non-crystalline In-Ga oxide of metal composition In:Ga = 1:2, O atom (bonded to 3 Ga; 2.75 Å from the defect) at an O vacancy holding one H (charge -1; as H on metal; the missing O was bonded to 2 In and 1 Ga; nearest metals Ga at 1.6 Å, In at 2.4 Å, In at 2.5 Å, Ga at 3.2 Å and Ga at 3.4 Å) by DFT (r2SCAN) (remark: such values missed their lab check; a learned potential made the glass; metals trap two of the electrons, and in HSE06 such forms are almost never as stable as charge +1; includes a lasting rearrangement of the glass) → ¹⁷O quadrupole coupling constant (C_Q) 5.69 MHz, asymmetry ηQ of the quadrupole coupling tensor 0.18
non-crystalline In-Ga oxide of metal composition In:Ga = 1:5, O atom (bonded to 3 Ga at 1.84 to 1.86 Å), defect-free, quenched sample 8 by HSE06 on r2SCAN geometries (remark: such values missed their lab check; a learned potential made the glass) → ¹⁷O quadrupole coupling constant (C_Q) 6.06 MHz
non-crystalline Ga-Zn oxide of metal composition Ga:Zn = 5:1, O atom (bonded to 3 Ga; 2.73 Å from the defect) (the lower in coupling of 2 such) at an O vacancy with one H 2.9 Å away (charge -1; as H on metal; the missing O was bonded to 3 Ga; the metals nearest to the vacant site are Ga at 1.5 Å, Ga at 1.6 Å, Ga at 2.1 Å, Ga at 3.1 Å and Ga at 3.5 Å) by DFT (r2SCAN) (remark: such values missed their lab check; a learned potential made the glass; metals trap two of the electrons) → ¹⁷O quadrupole coupling constant (C_Q) 5.28 MHz, asymmetry ηQ of the quadrupole coupling tensor 0.75
amorphous phase of In-Ga-Zn-O with 3:2:1 cation stoichiometry, O atom (bonded to 3 In and 1 Zn; 3.93 Å from the defect) at an O vacancy with one H 2.3 Å away (charge -1; as H on metal; the missing O was bonded to 2 In and 2 Ga; the metals nearest to the vacant site are In at 1.8 Å, Ga at 2.2 Å, In at 2.4 Å, Ga at 2.4 Å and In at 2.8 Å) by LAK on r2SCAN geometries (remark: such values missed their lab check; a learned potential made the glass; metals trap two of the electrons, and in HSE06 such forms are almost never as stable as charge +1) → ¹⁷O quadrupole coupling constant (C_Q) 1.45 MHz
amorphous In-Ga oxide (In:Ga = 2:1), O atom (neighbours In at 2.08 Å (which has 5 O), In at 2.09 Å (5 O), In at 2.24 Å (6 O); 2.63 Å from the defect) at an O vacancy (charge +2; the missing O was bonded to 2 In and 1 Ga; nearest metals Ga at 2.1 Å, In at 2.3 Å, In at 2.4 Å, In at 3.4 Å and In at 3.6 Å) by LAK on r2SCAN geometries (remark: such values missed their lab check; a learned potential made the glass) → ¹⁷O quadrupole coupling constant (C_Q) 4.55 MHz, asymmetry ηQ of the quadrupole coupling tensor 0.71
amorphous Ga2O3, O atom (bonded to 3 Ga at 1.83 to 1.89 Å), defect-free, quenched sample 5 by DFT (r2SCAN) (remark: such values missed their lab check; a learned potential made the glass) → ¹⁷O quadrupole coupling constant (C_Q) 4.29 MHz, asymmetry ηQ of the quadrupole coupling tensor 0.16
non-crystalline Ga-Zn oxide of metal composition Ga:Zn = 1:1, O atom (bonded to 1 Ga and 2 Zn; 3.76 Å from the defect) at interstitial H (charge +1; as a hydroxyl; nearest metals Ga at 2.4 Å, Zn at 2.7 Å, Ga at 2.8 Å, Zn at 2.8 Å and Ga at 3.4 Å) by HSE06 on r2SCAN geometries (remark: such values missed their lab check; a learned potential made the glass) → ¹⁷O quadrupole coupling constant (C_Q) 5.26 MHz
amorphous phase of In-Ga-Zn-O with 2:3:1 cation stoichiometry, O atom (bonded to 3 Ga and 1 Zn; to 3 Ga without the defect; 2.72 Å from the defect) at an O vacancy (charge +2; the missing O was bonded to 1 In, 1 Ga and 1 Zn; nearest metals Zn at 2.3 Å, In at 2.4 Å, Ga at 2.6 Å, In at 3.0 Å and In at 3.2 Å) by LAK on r2SCAN geometries (remark: such values missed their lab check; a learned potential made the glass; includes a lasting rearrangement of the glass; the sign means little, as η is near 1) → ¹⁷O quadrupole coupling constant (C_Q) 1.78 MHz
amorphous phase of In-Ga-Zn-O with 2:1:3 cation stoichiometry, O atom (bonded to 4 In; 3.07 Å from the defect) at interstitial H (charge -1; as a hydroxyl; nearest metals Zn at 2.5 Å, Zn at 2.6 Å, Zn at 2.6 Å, Ga at 2.7 Å and In at 2.7 Å) by HSE06 on r2SCAN geometries (remark: such values missed their lab check; a learned potential made the glass; it may ionize in a larger cell; metals trap two of the electrons, and in HSE06 such forms are almost never as stable as charge +1) → ¹⁷O quadrupole coupling constant (C_Q) 2.75 MHz
amorphous phase of In-Ga-Zn-O with 1:3:6 cation stoichiometry, O atom (bonded to 2 In and 2 Zn; 3.15 Å from the defect) at interstitial H (charge +1; as a hydroxyl; nearest metals Zn at 2.3 Å, Ga at 2.5 Å, Ga at 2.6 Å, Zn at 2.7 Å and Ga at 3.1 Å) by HSE06 on r2SCAN geometries (remark: such values missed their lab check; a learned potential made the glass) → ¹⁷O quadrupole coupling constant (C_Q) 2.39 MHz
non-crystalline In-Zn oxide of metal composition In:Zn = 1:2, O atom (bonded to 1 In and 3 Zn; 3.64 Å from the defect) at an O vacancy holding one H (charge +1; as H on metal; the missing O was bonded to 1 In and 3 Zn; nearest metals Zn at 1.9 Å, Zn at 1.9 Å, In at 2.4 Å, Zn at 2.8 Å and In at 3.0 Å) by HSE06 on r2SCAN geometries (remark: such values missed their lab check; a learned potential made the glass; includes a lasting rearrangement of the glass) → ¹⁷O quadrupole coupling constant (C_Q) -1.92 MHz
amorphous In-Ga-Zn oxide (In:Ga:Zn = 1:2:1), O atom (bonded to 2 In and 1 Ga; 3.08 Å from the defect) at an O vacancy (charge +2; the missing O was bonded to 2 In and 1 Ga; nearest metals Ga at 2.4 Å, In at 2.4 Å, In at 2.4 Å, Zn at 3.0 Å and In at 3.6 Å) by DFT (r2SCAN) (remark: such values missed their lab check; a learned potential made the glass) → ¹⁷O quadrupole coupling constant (C_Q) 6.67 MHz, asymmetry ηQ of the quadrupole coupling tensor 0.19
amorphous Ga-Zn oxide (Ga:Zn = 2:1), O atom (bonded to 3 Zn; 2.96 Å from the defect) at interstitial H (charge -1; as H on metal; nearest metals Ga at 1.6 Å, Zn at 1.8 Å, Zn at 3.0 Å, Ga at 3.4 Å and Ga at 3.4 Å) by DFT (r2SCAN) (remark: such values missed their lab check; a learned potential made the glass; usually not the lowest form at this charge) → ¹⁷O quadrupole coupling constant (C_Q) -2.41 MHz, asymmetry ηQ of the quadrupole coupling tensor 0.62
amorphous In-Zn oxide (In:Zn = 2:1), O atom (bonded to 3 In and 1 Zn at 1.98 to 2.27 Å), defect-free, quenched sample 6 by HSE06 on r2SCAN geometries (remark: such values missed their lab check; a learned potential made the glass) → ¹⁷O quadrupole coupling constant (C_Q) -3.21 MHz
amorphous phase of In-Ga-Zn-O with 3:1:1 cation stoichiometry, O atom (bonded to 3 In and 1 Zn; 2.53 Å from the defect) at an O vacancy holding one H (charge +1; as H on metal; the missing O was bonded to 4 In; nearest metals In at 2.1 Å, In at 2.3 Å, In at 2.3 Å, In at 2.5 Å and In at 3.1 Å) by HSE06 on r2SCAN geometries (remark: such values missed their lab check; a learned potential made the glass; the sign means little, as η is near 1) → ¹⁷O quadrupole coupling constant (C_Q) -1.61 MHz
amorphous phase of In-Ga-Zn-O with 10:1:1 cation stoichiometry, O atom (bonded to 3 In and 1 Ga; 3.19 Å from the defect) at an O vacancy holding two H (charge 0; as two H on metals; the missing O was bonded to 2 In and 1 Ga; nearest metals In at 1.8 Å, In at 2.1 Å, Ga at 2.9 Å, In at 3.2 Å and In at 3.5 Å) by HSE06 on r2SCAN geometries (remark: such values missed their lab check; a learned potential made the glass; the sign means little, as η is near 1) → ¹⁷O quadrupole coupling constant (C_Q) -4.44 MHz
non-crystalline Ga-Zn oxide of metal composition Ga:Zn = 1:2, O atom (bonded to 4 Zn; 3.18 Å from the defect) at interstitial H (charge +1; as a hydroxyl; nearest metals Zn at 2.3 Å, Zn at 2.4 Å, Ga at 2.5 Å, Zn at 2.5 Å and Zn at 2.5 Å) by LAK on r2SCAN geometries (remark: such values missed their lab check; a learned potential made the glass) → ¹⁷O quadrupole coupling constant (C_Q) -2.21 MHz
amorphous form of In2O3, O atom (bonded to 3 In; 3.13 Å from the defect) at interstitial H (charge +1; as a hydroxyl; nearest metals In at 2.6 Å, In at 2.7 Å, In at 3.1 Å, In at 3.3 Å and In at 3.4 Å) by HSE06 on r2SCAN geometries (remark: such values missed their lab check; a learned potential made the glass; includes a lasting rearrangement of the glass) → ¹⁷O quadrupole coupling constant (C_Q) 4.07 MHz
amorphous In-Zn oxide (In:Zn = 1:5), O atom (bonded to 4 Zn; 2.66 Å from the defect) at an O vacancy (charge +2; the missing O was bonded to 4 Zn; nearest metals Zn at 1.9 Å, Zn at 2.0 Å, Zn at 2.1 Å, Zn at 2.9 Å and Zn at 3.3 Å) by LAK on r2SCAN geometries (remark: such values missed their lab check; a learned potential made the glass) → ¹⁷O quadrupole coupling constant (C_Q) -1.61 MHz
non-crystalline In-Ga oxide of metal composition In:Ga = 3:1, O atom (bonded to 3 In and 1 Ga; 3.26 Å from the defect) at an O vacancy (charge 0; the missing O was bonded to 4 In; nearest metals In at 1.8 Å, In at 2.0 Å, In at 2.4 Å, In at 2.6 Å and In at 3.3 Å) by LAK on r2SCAN geometries (remark: such values missed their lab check; a learned potential made the glass; it may ionize in a larger cell) → ¹⁷O quadrupole coupling constant (C_Q) 1.26 MHz
amorphous form of InGaZnO4, O atom (bonded to 1 In, 1 Ga and 1 Zn; 3.34 Å from the defect) at an O vacancy holding one H (charge -1; as H on metal; the missing O was bonded to 1 In, 1 Ga and 1 Zn; nearest metals Ga at 1.7 Å, Zn at 1.7 Å, In at 2.4 Å, Ga at 2.6 Å and In at 2.9 Å) by LAK on r2SCAN geometries (remark: such values missed their lab check; a learned potential made the glass; it may ionize in a larger cell; metals trap two of the electrons, and in HSE06 such forms are almost never as stable as charge +1; the sign means little, as η is near 1) → ¹⁷O quadrupole coupling constant (C_Q) 2.61 MHz